Simulation summary

At the DFT (LDA) level, a Re atom occupying a Ru lattice site in RuAsP (Pmn2₁, No. 31) (1 in 8) (remark: doubtful) shows a cell spin magnetic moment of 0.096 μB and a largest local magnetic moment (spin contribution) of 0.040 μB.